Calculated properties

With HSE06 on r2SCAN geometries, we obtain for an In atom (neighbours O at 2.02, 2.11, 2.13, 2.15 and 2.18 Å; nearest metal In at 3.10 Å; 4.56 Å from the defect) at interstitial H (charge 0; as H on metal; nearest metals Zn at 1.7 Å, Zn at 2.3 Å, Zn at 2.9 Å, Ga at 3.1 Å and In at 3.4 Å) in amorphous InGaZnO4 of low density (5.24 g/cm³) (remark: a learned potential made the glass; this form is never the stable one in HSE06) a net s spin on the atom (in its PAW sphere) of 0.001 electrons, a net p spin on the atom (in its PAW sphere) of 0.003 electrons and a net d spin on the atom (in its PAW sphere) of 0.002 electrons.